HSE06@PBE run on orthorhombic ordered Ge0.75Si0.25O2 in Cmmm, +1.5% biaxial strain in the (001) plane, other dimensions held finished: calculated band gap = 3.94 eV
B3LYP run on trigonal ordered CdS0.5Te0.5 in P3m1, +3% biaxial strain in the (0001) plane finished: calculated band gap = 1.34 eV